Computed values

compound; symmetry; case; theory; result
N₃NbTi₂; P3̄m1; (0001) in-plane biaxial strain of -1%; revTPSS; density of states within about 0.2 eV of the Fermi level 0.446 states/eV per atom
Mg₅O₆Zn; C2/m; (001) in-plane biaxial strain of +1.2%; PBEsol; volume 9.5 Å³ per atom